{"formula": "MgPbO₂", "sg": "P4mm", "xc": "PBE+D3(BJ)", "remark": "doubtful", "harmonic average of the effective mass of holes over crystal directions [m₀]": 1.002}
{"formula": "TiZrO4", "sg": "P21", "xc": "PBE", "remark": "doubtful", "harmonic average of the effective mass of holes over crystal directions [m₀]": 3.464}
{"formula": "β-lithium aluminum hydride", "case": "under uniaxial strain of +2% in the [001] direction", "xc": "LAK", "harmonic average of the effective mass of holes over crystal directions [m₀]": 2.981, "E(ε) − E(0) [meV/atom]": 0.131, "σ (uniaxial, tension positive) [GPa]": 0.388}
{"formula": "HfZrTi2S8", "sg": "Cmm2", "case": "+2% biaxial strain in the (001) plane", "xc": "GFN1-xTB (tight binding)", "harmonic average of the effective mass of holes over crystal directions [m₀]": 0.312, "E(ε) − E(0) [meV/atom]": 6.463, "average of the two in-plane principal stresses (tension taken as positive) [GPa]": 2.494}
{"formula": "HfWO₅", "sg": "I4mm", "xc": "PBE", "remark": "doubtful", "harmonic average of the effective mass of holes over crystal directions [m₀]": 1.541}
{"formula": "ZnSiN₂ (zinc silicon nitride)", "sg": "R3̄m", "xc": "PBEsol", "harmonic average of the effective mass of holes over crystal directions [m₀]": 0.667, "Voigt–Reuss–Hill shear modulus [GPa]": 126.8, "Hill Young's modulus EH [GPa]": 325.5, "C11 [GPa]": 544.1, "C12 [GPa]": 132.0}
{"formula": "Cd2SnGeO6", "sg": "R3", "xc": "PBE", "remark": "doubtful", "harmonic average of the effective mass of holes over crystal directions [m₀]": 2.653}
{"formula": "Cd₃MnTe₄", "sg": "Pmm2", "xc": "LDA", "harmonic average of the effective mass of holes over crystal directions [m₀]": 0.219, "maximum local spin moment [μ_B]": 4.331}